Calculated properties

## SrAu$_{2}$Sb$_{2}$ [#129]
r2SCAN+rVV10 results
plasma frequency: 4.31 eV
rms Fermi velocity: 7.20 ×10⁵ m/s
resistivity times mean free path: 20.8 ×10⁻¹⁶ Ω m²
lowest plasma frequency: 2.75 eV
highest plasma frequency: 4.90 eV
resistivity times mean free path along best axis: 16.4 ×10⁻¹⁶ Ω m²

## CaRh$_{6}$Ge$_{3}$Si [#187]
r2SCAN results
plasma frequency: 3.24 eV
rms Fermi velocity: 3.82 ×10⁵ m/s
resistivity times mean free path: 20.4 ×10⁻¹⁶ Ω m²
lowest plasma frequency: 3.17 eV
highest plasma frequency: 3.36 eV
resistivity times mean free path along best axis: 20.4 ×10⁻¹⁶ Ω m²

## FeCo5In4 [P4/mmm]
r2SCAN results
plasma frequency: 4.02 eV
rms Fermi velocity: 4.59 ×10⁵ m/s
resistivity times mean free path: 14.6 ×10⁻¹⁶ Ω m²
lowest plasma frequency: 2.87 eV
highest plasma frequency: 4.48 eV
resistivity times mean free path along best axis: 11.8 ×10⁻¹⁶ Ω m²

## Ba12Pt5Au [C2/m]
r2SCAN+rVV10 results
plasma frequency: 2.25 eV
rms Fermi velocity: 4.07 ×10⁵ m/s
resistivity times mean free path: 40.6 ×10⁻¹⁶ Ω m²
lowest plasma frequency: 2.07 eV
highest plasma frequency: 2.55 eV
resistivity times mean free path along best axis: 30.9 ×10⁻¹⁶ Ω m²

## SrPd4SnP2 [P4/mmm]
r2SCAN results
plasma frequency: 4.72 eV
rms Fermi velocity: 6.26 ×10⁵ m/s
resistivity times mean free path: 14.1 ×10⁻¹⁶ Ω m²
lowest plasma frequency: 3.99 eV
highest plasma frequency: 5.05 eV
resistivity times mean free path along best axis: 12.3 ×10⁻¹⁶ Ω m²

## MnRuIrGe [#216]
r2SCAN results
plasma frequency: 3.11 eV
rms Fermi velocity: 3.87 ×10⁵ m/s
resistivity times mean free path: 20.8 ×10⁻¹⁶ Ω m²

## Ta$_{4}$W$_{3}$ [#139]
r2SCAN results
plasma frequency: 6.75 eV
rms Fermi velocity: 6.04 ×10⁵ m/s
resistivity times mean free path: 7.08 ×10⁻¹⁶ Ω m²
lowest plasma frequency: 5.72 eV
highest plasma frequency: 7.21 eV
resistivity times mean free path along best axis: 6.11 ×10⁻¹⁶ Ω m²

## BaRhZnIn [R3m]
r2SCAN results
plasma frequency: 3.64 eV
rms Fermi velocity: 3.88 ×10⁵ m/s
resistivity times mean free path: 17.5 ×10⁻¹⁶ Ω m²
lowest plasma frequency: 2.15 eV
highest plasma frequency: 4.20 eV
resistivity times mean free path along best axis: 14.9 ×10⁻¹⁶ Ω m²

## Ba3Au2Si4 [C2/m]
r2SCAN results
plasma frequency: 2.97 eV
rms Fermi velocity: 3.66 ×10⁵ m/s
resistivity times mean free path: 24.2 ×10⁻¹⁶ Ω m²
lowest plasma frequency: 1.48 eV
highest plasma frequency: 3.78 eV
resistivity times mean free path along best axis: 17.1 ×10⁻¹⁶ Ω m²

## Ca$_{3}$Ga$_{8}$ [#71]
r2SCAN results
plasma frequency: 4.34 eV
rms Fermi velocity: 7.33 ×10⁵ m/s
resistivity times mean free path: 21.1 ×10⁻¹⁶ Ω m²
lowest plasma frequency: 1.69 eV
highest plasma frequency: 5.28 eV
resistivity times mean free path along best axis: 13.9 ×10⁻¹⁶ Ω m²

## Nb$_{3}$NiAl$_{2}$N [#227]
r2SCAN results
plasma frequency: 1.70 eV
rms Fermi velocity: 1.88 ×10⁵ m/s
resistivity times mean free path: 34.6 ×10⁻¹⁶ Ω m²

## BaCa$_{2}$Mg$_{3}$ [#123]
r2SCAN results
plasma frequency: 3.91 eV
rms Fermi velocity: 4.50 ×10⁵ m/s
resistivity times mean free path: 17.3 ×10⁻¹⁶ Ω m²
lowest plasma frequency: 3.28 eV
highest plasma frequency: 4.19 eV
resistivity times mean free path along best axis: 15.1 ×10⁻¹⁶ Ω m²

## Mg$_{2}$InSb$_{2}$ [#164]
r2SCAN+rVV10 results
plasma frequency: 3.66 eV
rms Fermi velocity: 6.62 ×10⁵ m/s
resistivity times mean free path: 26.7 ×10⁻¹⁶ Ω m²
lowest plasma frequency: 3.35 eV
highest plasma frequency: 3.81 eV
resistivity times mean free path along best axis: 25.5 ×10⁻¹⁶ Ω m²

## Ca2AgIn [Fm-3m]
r2SCAN results
plasma frequency: 5.53 eV
rms Fermi velocity: 7.31 ×10⁵ m/s
resistivity times mean free path: 12.2 ×10⁻¹⁶ Ω m²

## PdCu$_{14}$Si [#38]
r2SCAN results
plasma frequency: 5.59 eV
rms Fermi velocity: 6.66 ×10⁵ m/s
resistivity times mean free path: 11.3 ×10⁻¹⁶ Ω m²
lowest plasma frequency: 5.50 eV
highest plasma frequency: 5.67 eV
resistivity times mean free path along best axis: 11.1 ×10⁻¹⁶ Ω m²

## YZrAl$_{2}$ [#47]
r2SCAN results
plasma frequency: 3.35 eV
rms Fermi velocity: 3.95 ×10⁵ m/s
resistivity times mean free path: 19.0 ×10⁻¹⁶ Ω m²
lowest plasma frequency: 3.15 eV
highest plasma frequency: 3.72 eV
resistivity times mean free path along best axis: 14.5 ×10⁻¹⁶ Ω m²

## BaSrAu$_{2}$P$_{2}$ [#164]
r2SCAN results
plasma frequency: 1.02 eV
rms Fermi velocity: 3.56 ×10⁵ m/s
resistivity times mean free path: 205 ×10⁻¹⁶ Ω m²
lowest plasma frequency: 0.41 eV
highest plasma frequency: 1.22 eV
resistivity times mean free path along best axis: 151 ×10⁻¹⁶ Ω m²

## Mg$_{2}$NiAu [#123]
r2SCAN results
plasma frequency: 5.92 eV
rms Fermi velocity: 7.40 ×10⁵ m/s
resistivity times mean free path: 11.6 ×10⁻¹⁶ Ω m²
lowest plasma frequency: 5.90 eV
highest plasma frequency: 5.93 eV
resistivity times mean free path along best axis: 11.5 ×10⁻¹⁶ Ω m²

## TaRh$_{2}$Pt$_{6}$ [#136]
r2SCAN results
plasma frequency: 4.87 eV
rms Fermi velocity: 3.83 ×10⁵ m/s
resistivity times mean free path: 9.16 ×10⁻¹⁶ Ω m²
lowest plasma frequency: 4.72 eV
highest plasma frequency: 4.95 eV
resistivity times mean free path along best axis: 8.71 ×10⁻¹⁶ Ω m²

## Hf4CoCuP2 [Pm]
r2SCAN results
plasma frequency: 2.02 eV
rms Fermi velocity: 2.29 ×10⁵ m/s
resistivity times mean free path: 29.6 ×10⁻¹⁶ Ω m²
lowest plasma frequency: 1.30 eV
highest plasma frequency: 2.52 eV
resistivity times mean free path along best axis: 20.2 ×10⁻¹⁶ Ω m²

## Ta$_{3}$SnB$_{2}$ [#194]
r2SCAN results
plasma frequency: 4.36 eV
rms Fermi velocity: 6.17 ×10⁵ m/s
resistivity times mean free path: 18.5 ×10⁻¹⁶ Ω m²
lowest plasma frequency: 3.39 eV
highest plasma frequency: 4.77 eV
resistivity times mean free path along best axis: 15.6 ×10⁻¹⁶ Ω m²

## Pd$_{2}$PtZn$_{9}$ [#2]
r2SCAN results
plasma frequency: 5.51 eV
rms Fermi velocity: 8.95 ×10⁵ m/s
resistivity times mean free path: 15.5 ×10⁻¹⁶ Ω m²
lowest plasma frequency: 4.95 eV
highest plasma frequency: 6.22 eV
resistivity times mean free path along best axis: 12.5 ×10⁻¹⁶ Ω m²

## Fe$_{2}$Ni$_{2}$Ir [#12]
r2SCAN results
plasma frequency: 4.36 eV
rms Fermi velocity: 3.96 ×10⁵ m/s
resistivity times mean free path: 12.8 ×10⁻¹⁶ Ω m²
lowest plasma frequency: 4.31 eV
highest plasma frequency: 4.46 eV
resistivity times mean free path along best axis: 11.5 ×10⁻¹⁶ Ω m²

## RhPtSn$_{2}$ [#26]
r2SCAN results
plasma frequency: 4.08 eV
rms Fermi velocity: 7.19 ×10⁵ m/s
resistivity times mean free path: 22.5 ×10⁻¹⁶ Ω m²
lowest plasma frequency: 3.13 eV
highest plasma frequency: 5.18 eV
resistivity times mean free path along best axis: 15.0 ×10⁻¹⁶ Ω m²

## Zr$_{2}$AuSb$_{3}$ [#115]
r2SCAN results
plasma frequency: 4.07 eV
rms Fermi velocity: 5.45 ×10⁵ m/s
resistivity times mean free path: 19.9 ×10⁻¹⁶ Ω m²
lowest plasma frequency: 1.98 eV
highest plasma frequency: 4.78 eV
resistivity times mean free path along best axis: 15.6 ×10⁻¹⁶ Ω m²

## Y$_{2}$Co$_{3}$P$_{4}$ [#115]
r2SCAN results
plasma frequency: 3.21 eV
rms Fermi velocity: 4.02 ×10⁵ m/s
resistivity times mean free path: 19.9 ×10⁻¹⁶ Ω m²
lowest plasma frequency: 3.07 eV
highest plasma frequency: 3.28 eV
resistivity times mean free path along best axis: 19.0 ×10⁻¹⁶ Ω m²

## RhPdAl$_{2}$ [#123]
r2SCAN results
plasma frequency: 6.61 eV
rms Fermi velocity: 7.46 ×10⁵ m/s
resistivity times mean free path: 9.00 ×10⁻¹⁶ Ω m²
lowest plasma frequency: 5.04 eV
highest plasma frequency: 7.27 eV
resistivity times mean free path along best axis: 7.24 ×10⁻¹⁶ Ω m²

## Ca8In [I4/mmm]
r2SCAN results
plasma frequency: 2.98 eV
rms Fermi velocity: 4.43 ×10⁵ m/s
resistivity times mean free path: 26.7 ×10⁻¹⁶ Ω m²
lowest plasma frequency: 2.89 eV
highest plasma frequency: 3.13 eV
resistivity times mean free path along best axis: 24.8 ×10⁻¹⁶ Ω m²

## Hf$_{3}$VRu$_{2}$ [#123]
r2SCAN results
plasma frequency: 2.82 eV
rms Fermi velocity: 4.94 ×10⁵ m/s
resistivity times mean free path: 33.0 ×10⁻¹⁶ Ω m²
lowest plasma frequency: 2.58 eV
highest plasma frequency: 2.93 eV
resistivity times mean free path along best axis: 30.7 ×10⁻¹⁶ Ω m²

## CrRh$_{2}$Pd [#123]
r2SCAN results
plasma frequency: 5.76 eV
rms Fermi velocity: 4.47 ×10⁵ m/s
resistivity times mean free path: 7.19 ×10⁻¹⁶ Ω m²
lowest plasma frequency: 3.62 eV
highest plasma frequency: 6.58 eV
resistivity times mean free path along best axis: 5.66 ×10⁻¹⁶ Ω m²

## La$_{3}$AsTe$_{2}$ [#71]
r2SCAN+rVV10 results
plasma frequency: 4.01 eV
rms Fermi velocity: 6.36 ×10⁵ m/s
resistivity times mean free path: 20.0 ×10⁻¹⁶ Ω m²
lowest plasma frequency: 3.43 eV
highest plasma frequency: 4.49 eV
resistivity times mean free path along best axis: 16.6 ×10⁻¹⁶ Ω m²

## BaSr$_{3}$Au [#221]
r2SCAN results
plasma frequency: 2.42 eV
rms Fermi velocity: 3.62 ×10⁵ m/s
resistivity times mean free path: 34.0 ×10⁻¹⁶ Ω m²